When a neutral Sb-on-Ta antisite in Ti2TaSb [P42/mmc] (32-atom cell) is calculated with rMS-RPBEl, the density of states within about 0.4 eV of the Fermi level is 1.048 states/eV per atom.
We ran r2SCAN on the (100) face of Cu2CsCl2I [P21/m] (t_film = 21.2 Å) and found that its surface energy is 0.15 J/m².
When a Re_{Al} center in CsCl-type rhodium aluminide (1/16 substitution) is calculated with PBEsol, the substitution energy is 4.55 eV.
When CoMg3In [P4/mmm] is calculated with PET-OMat-S (machine-learned potential) (remark: doubtful: the cell and its end members may not have kept one structure), the energy of mixing from CoIn4 and CoMg4 in the Pm-3m structure is -45.05 meV/atom.
When TiZrAs [I4/mmm] is calculated with HISS, the density of states within about 0.2 eV of the Fermi level is 0.395 states/eV per atom.
We ran PBE0 on an Au_{Sn} center in Ruddlesden-Popper barium orthostannate [I4/mmm] (1/5 substitution) and found that its calculated gap between filled and empty levels is 2.185 eV, its net spin moment of the cell is 1 μB and its largest spin moment on one atom is 0.427 μB.
We ran mBEEF on AlIrTh [P31m] and found that its density of states within about 0.4 eV of the Fermi level is 0.623 states/eV per atom.
We ran HISS on the (001) face of Nb8TaTi2 [C2/m] (t_film = 12.3 Å) and found that its work function is 3.66 eV.